First-principles data

PBE0-D3(BJ) predicts that gaseous LiMe has a Li-L bond length (L bound through C) of 1.960 Å, an IAO charge on the central Li of 0.77 e and a net atomic charge of the central lithium atom by Bader partitioning of 0.89 e.